DFT results

Calculations on SiTe (R3m, no. 160) with r²SCAN+rVV10 yield a shear modulus μ of 39 GPa and an elastic modulus of 91 GPa.
Calculations on Y₂IrAlH₁₂ (I4̄2d, no. 122) with r2SCAN meta-GGA yield a shear modulus μ of 30 GPa and an elastic modulus of 76 GPa.
With r²SCAN+U, we obtain for Nb₃V₃O₈ (P2₁, no. 4) a shear modulus μ of 114 GPa and an elastic modulus of 280 GPa.
With r2SCAN meta-GGA, we obtain for CdZnSn₂GeTe₃Se₂ (P3m1, no. 156) a shear modulus μ of 19 GPa and an elastic modulus of 49 GPa.
Calculations on CdTe₂ (Pnnm, no. 58) with r²SCAN+rVV10 yield a shear modulus μ of 12 GPa and an elastic modulus of 32 GPa.
With r2SCAN meta-GGA, we obtain for Zr₂Nb₃MoB₁₂ (P6/mmm, no. 191) a shear modulus μ of 206 GPa and an elastic modulus of 497 GPa.
With r²SCAN+rVV10, we obtain for Mg₆(NO₃)(OH)₇F₄ (P2₁, no. 4) a shear modulus μ of 22 GPa and an elastic modulus of 56 GPa.
With r²SCAN+rVV10, we obtain for Sb₂TeSe₂ (P3̄m1, no. 164) a shear modulus μ of 17 GPa and an elastic modulus of 43 GPa.
Calculations on Tl₂MgSnSe₄ (I4̄2m, no. 121) with r²SCAN+rVV10 yield a shear modulus μ of 16 GPa and an elastic modulus of 41 GPa.
Calculations on Ni₃TeO₆ (Ia3̄, no. 206) with r2SCAN meta-GGA yield a shear modulus μ of 80 GPa and an elastic modulus of 208 GPa.
With r2SCAN meta-GGA, we obtain for LiMg₂Nb₃B₁₂ (P6/mmm, no. 191) a shear modulus μ of 159 GPa and an elastic modulus of 373 GPa.
With r²SCAN+U, we obtain for Fe₂TiO₅ (Cmc2₁, no. 36) a shear modulus μ of 74 GPa and an elastic modulus of 195 GPa.
With r2SCAN meta-GGA, we obtain for IrAs3 (Im-3) a shear modulus μ of 97.3 GPa and an elastic modulus of 238 GPa.
With r²SCAN+rVV10, we obtain for LiBeP (P6₃mc, no. 186) a shear modulus μ of 77 GPa and an elastic modulus of 176 GPa.
Calculations on Au₃MoTe₃ (Pm, no. 6) with GGA-PBEsol yield a shear modulus μ of 19 GPa and an elastic modulus of 52 GPa.
Calculations on AgCd₃ (P6̄m2, no. 187) with r2SCAN meta-GGA yield a shear modulus μ of 26 GPa and an elastic modulus of 69 GPa.